Formula & Symmetry & System & Theory & Remark & Result \\
\hline
gaseous Ru(allyl)Cl(CO)2 & - & name: (allyl)dicarbonylchlororuthenium & binary-encounter-Bethe (BEB) theory on G0W0 levels//ωB97X-D3(BJ) & not checked against measurements & peak total electron-impact ionisation cross-section 23.5 Å²; electron ionization (EI) cross-section peak energy 77 eV \\
diamond (C) & - & point defect Y$_\text{C}$, charge +1, no free-carrier scattering & r²SCAN + T-matrix and Boltzmann transport & this method missed its lab check on dopants that give free carriers; rough, as its electronic state depends on the k-points; rough, as a distortion around the defect is nearly unstable; its structure depends on the supercell's size & defect concentration n$_d$ that lowers κ$_L$ by 10% at 300 K 1.2e+18 cm^-3; defect concentration n$_d$ that lowers κ$_L$ by 50% at 300 K 1.4e+19 cm^-3 \\
tetragonal (P42/nmc) Hf0.75Zr0.25O2 with Mg on 6.25% of the cation sites and compensating vacancies on 3.12% of the O sites & - & stress-free, one quasi-random Hf23Zr7Mg2O62 cell & DFT (r2SCAN) & not checked against measurements; the tetragonal cell is distorted, and is tetragonal only on average & mean electronic dielectric constant 4.65 \\
monoclinic Hf$_{0.75}$Zr$_{0.25}$O$_2$, space group P21/c, doped with scandium (6.25% of cation sites) and containing 1.56% compensating oxygen vacancies & - & stress-free, one quasi-random Hf23Zr7Sc2O63 cell & DFT-PBEsol & not checked against measurements & energy above the polar orthorhombic phase (Pca2_1) -58.0 meV per formula unit \\
Al$_3$Sc & Pm$\bar{3}$m & L12 structure, in uniaxial strain normal to (110), lateral lattice held & DFT (r2SCAN) & past the first instability in r2SCAN & σ$_{true}$ at 24% tensile strain 15.0 GPa; σ$_{true}$ at 27% tensile strain 15.3 GPa; σ$_{true}$ at 30% tensile strain 15.7 GPa; σ$_{true}$ at 33% tensile strain 15.9 GPa; σ$_{true}$ at 36% tensile strain 16.0 GPa; σ$_{true}$ at 39% tensile strain 15.8 GPa \\
amorphous GaZnO_x (Ga/Zn = 1/1) & - & O atom (bonded to 1 Ga and 2 Zn; 3.74 Å from the defect) at interstitial H (charge -1; as H on metal; nearest metals Ga at 1.5 Å, Zn at 2.1 Å, Ga at 2.7 Å, Zn at 2.9 Å and Ga at 3.1 Å) & LAK on r²SCAN geometries & such values missed their lab check; a learned potential made the glass; usually not the lowest form at this charge; includes a lasting rearrangement of the glass & ¹⁷O quadrupolar coupling constant C_Q 4.58 MHz \\
a single Al adatom at an A step (with a square microfacet) of Ag(111) & - & - & r²SCAN+rVV10 & this method missed its lab check on metal adatoms; the adatom is metastable, as it's lower once it enters or rearranges the surface & adsorption energy at the step foot, relative to the free atom (negative = bound) -3.625 eV \\
borosilicate glass with four B to 15 Si (modelled as Si30B8O72) & - & reaction Si-O + H2 → Si-H + H-O of one molecule with one Si-O bond, at one 1.63 Å bond picked for a low transition state and for a low product, with the attacked Si bonded to 4 O, and the leaving O to 1 B and 1 Si at an angle of 137° to the bond & rev-vdW-DF2 on r²SCAN+rVV10 geometries & not checked against measurements; the glass is a bond-switching model & energy of the molecular precursor state relative to the gas-phase molecule plus the empty glass 0.11 eV \\
reaction of Si(OH)$_3$–OSi(OH)$_2$F (model compound for SiO$_2$) with HF and the H$_3$O⁺ ion that cleaves the Si–O linkage in water & - & 3 further explicit waters, etchant at 1 mol/L, its parts already together, an alternative to the lowest path found, associative path & PBE0-D3(BJ)/SMD//B3LYP-D4 & this method missed its lab check & ΔG‡(25 °C, largest rise from reactants or any earlier minimum) 61.4 kJ/mol \\
amorphous InGaO_x (In/Ga = 1/5) & - & Ga atom (bonded to 4 O; 2.29 Å from the defect) at an O vacancy (charge +2; the missing O was bonded to 3 Ga; nearest metals Ga at 2.1 Å, Ga at 2.3 Å, Ga at 2.7 Å, Ga at 2.7 Å and Ga at 3.8 Å) & LAK on r²SCAN geometries & such values missed their lab check; a learned potential made the glass; the sign means little, as η is near 1 & ⁷¹Ga C_Q 26.5 MHz \\
α-cristobalite SiO2(101) with 4.9 single silanols per nm² & - & O atom (in C9H21O3Ti; bonded to C and Ti; one of 3 alike) of the adsorbed product of the step O-SiMe3* + Ti(OiPr)4 → O-Ti(OiPr)3* + SiMe3(OiPr) (earlier: SiMe3(NMe2) binds at O-H and loses NMe2 as HNMe2), coverage 0.61 per nm² & PBEsol ΔSCF on r²SCAN+rVV10 geometries & not checked against measurements; the product may have lower forms & O 1s binding energy shift referenced to the O bonded to C and Ti in gas-phase TTIP 0.75 eV \\
α-Al$_2$O$_3$ & R$\bar{3}$c & Zr$_\text{Al}$-Zr$_\text{Al}$ associate, charge -1, spin 1/2, about Ci symmetry, nucleus: Al with 6 O at 1.74 to 2.05 Å, 3.33 Å from the atom with the most spin, mean of 2 alike & PBEsol on HSE06 geometries & the isotropic part lacks core polarization & a$_{iso}$(²⁷Al) 20.0 MHz; b(²⁷Al) = (A$_∥$ − A$_{iso}$)/2 1.09 MHz \\
layered hexagonal (held flat) Al$_{0.75}$Sc$_{0.25}$N with O on 6.25% of anion sites and compensating vacancies on 2.08% of cation sites & - & clamped to the wurtzite phase's (0001) plane at +2% biaxial strain, one quasi-random Al35Sc12N45O3 cell & r²SCAN+rVV10 & - & average AIM (Bader) charge of Al 2.52 e; average AIM (Bader) charge of Sc 1.88 e; average AIM (Bader) charge of N -2.35 e; average AIM (Bader) charge of O -1.62 e \\
2H-WS2 (P63/mmc) with V on 3.12% of the W sites (5.7×10²⁰ cm⁻³) & - & bulk layered crystal, periodic array of neutral dopants, at the undoped r2SCAN+rVV10 lattice, no spin-orbit coupling & LAK on r²SCAN+rVV10 geometries & not checked against measurements & penetration of the Fermi level into the valence band of the impurity-free host with as many holes in a uniform negative background 0.368 eV \\
IrCl(CO)$_3$ + Al(N(CH$_3$)$_2$)3 → Ir(N(CH$_3$)$_2$)(CO)$_3$ + Al(N(CH$_3$)$_2$)2Cl (ligand exchange, gas phase) & - & - & ωB97X-D3(BJ) & - & ΔS$_r$(T = 298 K, P = 1 bar) 9.9 J/(mol K); change in zero-point energy on reaction 2.1 kJ/mol \\
amorphous In-Ga-Zn oxide (In:Ga:Zn = 1:3:6) & - & In atom (with a share of the trapped electrons; neighbours O at 2.21, 2.24, 2.36 and 2.37 Å; nearest metal In at 3.07 Å; 2.1 Å from the defect) at an O vacancy holding one H (charge -1; as H on metal; the missing O was bonded to 3 In and 1 Zn; nearest metals In at 2.1 Å, Zn at 2.3 Å, In at 2.4 Å, In at 2.4 Å and In at 3.1 Å) & HSE06 on r²SCAN geometries & such values missed their lab check, which had only other elements; a learned potential made the glass; it may ionize in a larger cell; metals trap two of the electrons, and in HSE06 such forms are almost never as stable as charge +1 & indium-115 quadrupolar coupling C_Q -207 MHz; η$_Q$ 0.53 \\
As monovacancy near the interface of HfO$_2$-capped, In-terminated InAs(001) & - & 5.0 Å into the InAs from interface 1, the upper cation-terminated (001) face of InAs against HfO2, at a site bonded to 4 In & HISS & one site in one model; one charge is only metastable; the same calculation in HSE06 missed its lab check & trap energy E$_T$ − E$_V$ for the +2/+1 transition, with respect to the InAs valence band -0.11 eV; trap energy E$_T$ − E$_V$ for the +1/0 transition, with respect to the InAs valence band 1.01 eV; trap energy E$_T$ − E$_V$ for the +1/-1 transition, with respect to the InAs valence band 0.90 eV; trap energy E$_T$ − E$_V$ for the 0/-1 transition, with respect to the InAs valence band 0.78 eV; trap energy E$_T$ − E$_V$ for the -1/-2 transition, with respect to the InAs valence band 1.34 eV \\
gaseous disilazane & - & N atom (bonded to H and 2 Si), isolated molecule & CCSD(T) with a fixed core hole on r²SCAN+rVV10 geometries & - & N 1s chemical shift referenced to the nitrogen atom bonded to 3 H in the free NH$_3$ molecule -1.22 eV \\
gaseous Co(EtCp)(OH) & - & name: (ethylcyclopentadienyl)(hydroxo)cobalt & r²SCAN-D4//ωB97X-D3(BJ) & not checked against measurements; a ground state's spin is unsure & adiabatic ionisation potential (AIP) 6.92 eV \\
CH$_2$C* → CHC* + H*, Al/Cu-terminated η2-CuAl(001), axes b < c < a & - & - & rev-vdW-DF2 & not checked against measurements & energy change of the surface reaction, each species adsorbed on its own 0.54 eV \\
β-Ga$_2$O$_3$ & C2/m & Va$_\text{Ga}$-N$_\text{O}$ associate, on the Ga site with 4 O neighbours at a mean 1.84 Å and the O site with 3 Ga neighbours at a mean 1.87 Å, net spin 0 μB at charge -2 and 1 μB at charge -3 & HISS & one charge is never the lowest (negative U); a lower electronic state was found; the pair isn't bound at some charges; one vibration describes it poorly; such barriers missed their lab check, and real ones can be far lower & classical thermal barrier for electron capture from the 1D configuration-coordinate model, starting charge state -2 0.54 eV \\
extra N atom at an interstitial site near the amorphous HfO$_2$/amorphous InGaZn$_4$O$_7$ interface & - & 0.6 Å into the amorphous HfO2 from interface 2, bonded to 3 O at charge +5, bonded to 1 Hf + 1 In + 1 O + 1 Zn at charge -1 & TASK & one site in one model; a metastable level in HSE06; includes a wider rearrangement of the stack; the same calculation in HSE06 missed its lab check & thermodynamic transition level ε(+1/0) relative to the valence band maximum of amorphous InGaZn$_4$O$_7$ 1.97 eV \\
amorphous In-Ga-Zn oxide (In:Ga:Zn = 2:1:3) & - & O atom (bonded to 1 In, 2 Ga and 1 Zn; 2.76 Å from the defect) at interstitial H (charge -1; as a hydroxyl; nearest metals Zn at 2.4 Å, Ga at 2.5 Å, Ga at 2.5 Å, Ga at 2.6 Å and Zn at 3.3 Å) & DFT (r2SCAN) & such values missed their lab check; a learned potential made the glass; metals trap two of the electrons, and in HSE06 such forms are almost never as stable as charge +1; includes a lasting rearrangement of the glass & ¹⁷O quadrupolar coupling constant C_Q -4.13 MHz; η$_Q$ 0.66 \\
CaMgSi$_2$O$_6$ glass & - & one H2 molecule, at one cell's lowest site, centred 2.4 Å from the nearest atom of the undisturbed glass, closest contact H to O 2.18 Å & PBE0-D3(BJ) on r²SCAN+rVV10 geometries & not checked against measurements; a learned potential made the glass & solution energy (relative to the free gas, negative if bound) -0.05 eV \\
the reactant complex of the gas-phase abstraction NiCl2 + GeH3 → NiCl + GeH3Cl & - & doublet & PW6B95-D3(BJ)//ωB97X-D3(BJ) & not checked against measurements & H(298 K) − ΣH(free reactants, 298 K) -156.2 kJ/mol \\
gas-phase abstraction reaction of Ti(CH$_3$)Cl$_3$ with CH$_3$ to give Ti(CH$_3$)Cl$_2$ and CH$_3$Cl & - & - & transition-state theory with Eckart tunneling on PW6B95-D3(BJ)//ωB97X-D3(BJ) & not checked against measurements & log10 k at 100 °C (high-pressure limit, k in cm³ molecule⁻¹ s⁻¹) -19.1; log10 k at 200 °C (high-pressure limit, k in cm³ molecule⁻¹ s⁻¹) -17.6; log10 k at 300 °C (high-pressure limit, k in cm³ molecule⁻¹ s⁻¹) -16.7; log10 k at 400 °C (high-pressure limit, k in cm³ molecule⁻¹ s⁻¹) -16.0 \\
zinc-blende AlP & F-43m & Pb on Al's site & hybrid DFT (HSE06) & this method missed its lab check on levels & ZPL energy for hole capture by the 0 charge state 1.95 eV; Franck–Condon relaxation energy on hole trapping by the 0 charge state 0.31 eV; ⟨ħω⟩ (h⁺ capture, initial q = 0) 43 meV; Huang–Rhys factor (lower bound) for hole capture in the 0 charge state 7.2; classical hole capture barrier from the configuration coordinate diagram (initial charge 0) 2.18 eV; emission peak energy for radiative hole capture in charge state 0 1.64 eV \\
CH3N(CH2)CH2CH(CH3)O adsorbed on Al/Cu-terminated θ-CuAl2(101) & - & - & rev-vdW-DF2 & the surface itself rearranges & d$_{min}$(C–Al), adsorbate C to surface Al 2.05 Å; d$_{min}$(N–Al), adsorbate N to surface Al 2.17 Å; d$_{min}$(O–Al), adsorbate O to surface Al 1.86 Å; longest carbon-nitrogen bond length in the adsorbate 1.51 Å; maximum C–C bond distance in the adsorbate 1.53 Å; C–O bond distance in the adsorbate 1.45 Å \\
HF/HCl-mediated aqueous cleavage of the B-O bond, borosilicate glass cluster model B(OH)F-OSi(OH)$_3$ & - & 3 further explicit waters, etchant at 1 mol/L, its parts already together, associative path & ωB97M-V/C-PCM//B3LYP-D4 & this method missed its lab check; rough, as its top isn't a saddle & largest free energy barrier at 25 °C measured from the reactants or any preceding on- or off-pathway minimum 31.5 kJ/mol; log10 of the Eyring rate constant per bond (s⁻¹) at 25 °C and 1 M preassociated etchant 7.3 \\
the reaction SiH3CH3* → CH3* + SiH3* on Si-terminated PtSi(011) (axes b < a < c) precovered with 5.1 F per nm² & - & 1.58 nm² cell & r²SCAN+rVV10//rev-vdW-DF2 & the same calculation in rev-vdW-DF2 missed its lab check on clean surfaces' barriers & apparent activation energy relative to the gas-phase reactant 1.79 eV \\
O-vacancy–F complex near the SiO$_2$/Si$_{0.75}$Ge$_{0.25}$(001) interface (Si$_{0.75}$Ge$_{0.25}$ strained to Si) & - & 0.4 Å into the amorphous SiO2 from interface 1 & DFT (r2SCAN) & one site in one model; not checked against measurements & fluorine binding energy relative to the interstitial 5.3 Å inside amorphous SiO$_2$, with the Fermi level at the Si$_{0.75}$Ge$_{0.25}$ valence band maximum (positive if bound) 1.31 eV \\
surface reaction SiBrI_ads → SiBr_ads + I_ads on C54-type TiSi$_2$(131) terminated by both Si and Ti atoms (axis convention a < b < c) & - & - & harmonic transition-state theory on r²SCAN+rVV10//rev-vdW-DF2 & the same calculation in rev-vdW-DF2 missed its lab check on barriers; a bond is so stretched that an adsorbate may be little more than its pieces; the saddle has no imaginary mode on a rigid slab; further bonds break past the saddle & log10 k$_{fwd}$ (s⁻¹) at 200 °C 7.5; log10 k$_{fwd}$ (s⁻¹) at 300 °C 8.7; log10 k$_{fwd}$ (s⁻¹) at 400 °C 9.5 \\